Simulation summary

Formula  System  Theory  Re–O(carboxyl) bond length [Å]  Shortest Re=O bond length [Å]  Longest bond length from Re to oxo [Å]  Re–O(hydroxide) bond distance [Å]
aqueous [ReO3(C2H4O2)(OH)]  distorted trigonal bipyramidal, singlet, ligand bound by 1 carboxyl O, protonated at carboxyl O; ligand, in any protonation state: acetate  B3LYP-D4/C-PCM with no outer waters  2.491  1.710  1.716  1.880